First-principles data

Compound, Symmetry, Case, Functional, Remark, Result
amorphous phase of GeO₂, -, "reaction Ge-O + HF → Ge-F + H-O of one molecule with one Ge-O bond, attack at the Ge of one GeO4 unit, 1.77 Å bond picked for low final-state energy, leaving O shared by 2 Ge with a bridging angle of 114°", PBE0-D3(BJ) on r2SCAN+rVV10 geometries, "barely checked against measurements; a learned potential made the glass; probably about 0.2 eV too low, to judge by coupled cluster on molecules", transition-state energy (relative to the free gas and the empty glass) 0.31 eV; activation barrier (from the molecule's lowest state beside the bond) 0.47 eV
amorphous In-Ga-Zn oxide (In:Ga:Zn = 4:2:3), -, "O atom (bonded to 2 In and 1 Ga; 3.65 Å from the defect) at interstitial H (charge -1; as a hydroxyl; nearest metals Ga at 2.2 Å, Zn at 2.2 Å, Ga at 2.5 Å, Zn at 2.6 Å and In at 3.1 Å)", HSE06 on r2SCAN geometries, "such values missed their lab check; a learned potential made the glass; metals trap two of the electrons, and in HSE06 such forms are almost never as stable as charge +1; includes a lasting rearrangement of the glass", quadrupole coupling C_Q of ¹⁷O 3.79 MHz
the reaction TaCp(CO)4(g) + 2/3 Si3H8(g) → TaSi2(s) + 5/2 C2H4(g) + 4 CO(g) + 1/6 H2(g), -, -, r2SCAN+rVV10//rev-vdW-DF2, "this method missed its lab check, putting depositions too far uphill", electronic reaction energy 2.07 eV; reaction free energy with each gas at 1 bar (200 °C) -1.26 eV; reaction free energy with each gas at 1 bar (300 °C) -1.95 eV; reaction free energy with each gas at 1 bar (400 °C) -2.63 eV
reaction AlH2(EtCp)* → AlH2* + (EtCp)* on Al/Ni-terminated NiAl(110), -, -, r2SCAN+rVV10//rev-vdW-DF2, "the same calculation in rev-vdW-DF2 missed its lab check; the saddle has no imaginary mode on a rigid slab; the barrier may be far too high, as the path may not begin at the reactant's lowest pose; DFT didn't follow the whole path; the saddle is mainly another motion than the bond's breaking", activation barrier from the adsorbed reactant 0.71 eV; energy of the transition state relative to the gas-phase reactant -2.02 eV
the gas-phase dissociative ionization e⁻ + W(CO)5(N2) → W(CO)4(N2) + CO⁺ + 2 e⁻, -, -, r2SCAN-D4//ωB97X-D3(BJ), not checked against measurements, thermochemical threshold energy at 0 K 15.86 eV
"hydroxylated hexagonal La2O3(0001), with 10.0 OH per nm²", -, "reaction O-Hf(C5H5)(NMe2)2* + H2O → O-Hf(C5H5)(NMe2)(OH)* + HNMe2 (co-reactant's ligand exchange; following O-H* + HfCp(NMe2)3 → O-Hf(C5H5)(NMe2)2* + HNMe2; the grafted Hf is bonded to one O and one OH of the surface), 1.20 nm² cell", HSE06-D3(BJ)//r2SCAN+rVV10, not checked against measurements, "adsorption energy before reaction (negative if bound) -0.73 eV; reaction energy (from the separated reactants to the adsorbed products, before desorption) -0.48 eV"
gaseous SnCl4(thf), -, name: tetrachloro(tetrahydrofuran)tin, PBE0-D3(BJ)//ωB97X-D3(BJ), not checked against measurements, vertical ionization energy 10.24 eV; adiabatic ionization energy (the cation is in loosely held pieces) 9.19 eV; vertical electron affinity 0.98 eV; adiabatic electron affinity (the anion is in loosely held pieces) 2.30 eV; anion vertical detachment energy (the anion is in loosely held pieces) 3.90 eV
monoclinic (P21/c) HfO2 with Er on 6.25% of the cation sites and compensating vacancies on 1.56% of the O sites, -, "clamped to the polar phase's (001) plane at +2% biaxial strain, in its own lowest orientation, one quasi-random Hf30Er2O63 cell", r2SCAN+rVV10, not checked against measurements, "mean static permittivity (at fixed strain) 17.0; static permittivity normal to the film (at fixed strain, with its long axis in the film's plane and its twofold axis in the film's plane) 19.0; mean optical permittivity 4.49; lowest principal static permittivity (at fixed strain) 14.6; middle principal static permittivity (at fixed strain) 17.2; highest principal static permittivity (at fixed strain) 19.1"
amorphous HfO₂ with 6.7×10¹⁴ OH/cm², -, "reaction O-H* + HfCp(OMe)3 → O-Hf(C5H5)(OMe)2* + MeOH (HfCp(OMe)3 = (cyclopentadienyl)trimethoxohafnium) at a full inhibitor layer of bis(dimethylamino)dimethylsilane (bound by SiMe2(NMe2)2 + H* → SiC4H12N* + C2H7N; 1.7 per nm²), less one molecule per cell,, 1.19 nm² surface unit cell, gas-phase pressure of 10 Pa", transition-state theory on r2SCAN+rVV10, not checked against measurements; one patch of a glass that a learned potential made; with estimated vibrations, Arrhenius activation energy of the reaction from the adsorbed state (250 °C) 0.46 eV; log10 of the prefactor of the reaction from the adsorbed state in s⁻¹ (250 °C) 13.1; log10 of the rate constant of the reaction from the adsorbed state in s⁻¹ (250 °C) 8.7; log10 of the reaction probability per collision (250 °C) 0.0
free-standing (101) slab of nonpolar orthorhombic (Pbcn) Hf₀.₅Zr₀.₅O₂ with 8 cation layers, -, "indexed with a = 4.9 Å, b = 5.7 Å, c = 5.2 Å, alternating Hf/Zr layers, no adsorbates", LDA on r2SCAN+rVV10 geometries, not checked against measurements, energy of the crystal that it was cut from relative to the bulk monoclinic (P21/c) phase 194.4 meV per cation
SiH₂Cl₂* → SiH₂Cl* + Cl* on Si-terminated C54-TiSi₂(111) with 17.6 Ti/nm² preadsorbed, -, simulation cell of 1.36 nm² in the surface plane, harmonic transition-state theory on rev-vdW-DF2, "this method missed its lab check on clean surfaces' barriers; the program warned about an electronic state; an adsorbed state may be short-lived; no saddle, as the path falls straight to the products; may be too fast, as any rise to the separated fragments isn't counted; a reactant or product has no intact minimum; further bonds break past the saddle", "log10 of the backward rate constant in s⁻¹ (300 °C, per site at unit coverages) -23.5"
MgO, Fm-3m, Sc on Mg's site, hybrid DFT (HSE06), -, "distance from the Sc atom to its nearest neighbour, O (charge +1) 2.09 Å; displacement of the Sc atom from the lattice site (charge +1) 0.00 Å"
gas-phase reaction SeHCl → Se + HCl, -, -, CCSD(T)//PBE0-D3(BJ), not checked against measurements, reaction enthalpy at 298 K 123.3 kJ/mol
charge-compensated Bi-doped tetragonal HfO₂ (P42/nmc) with Bi on 6.25% of cation sites and vacancies on 1.56% of O sites, -, "fully relaxed, single Hf₃₀Bi₂O₆₃ SQS", DFT-PBEsol, "the same calculation in r2SCAN+rVV10 missed its lab check; the tetragonal cell is distorted, and is tetragonal only on average", energy relative to the polar Pca21 phase 38.2 meV per formula unit
3-atom Mn cluster on the clean buckled-dimer Ge(100)-p(2×2) surface, -, "most stable isomer identified, with any surface reaction", DFT-PBEsol, "the same calculation in r2SCAN+rVV10 missed its lab check; an atom lies within the surface; may include a change of the surface itself; it reacts with the surface, and a lower structure may well be missing", binding energy per atom against isolated adatoms (positive if bound) 0.43 eV
adsorbed OH on bare Ti(0001), -, "coverage 0.84 per nm², reacted: split into O (on Ti) and H (on Ti), 1 O-H bond opened", RPBE, the same calculation in r2SCAN+rVV10 missed its lab check; the slab's magnetism is unchecked; other products may be lower, reactive adsorption energy from the gas (negative if exothermic) -6.59 eV